We ran DFT (PBEsol) on the titanium ruthenium platinum silicide Ti4RuPtSi4 in C2/m and found that its volume per atom is 14.6 Å³/atom.
We ran PBE0 on InAl2B2As5 in Imm2 and found that its volume per atom is 19.6 Å³/atom.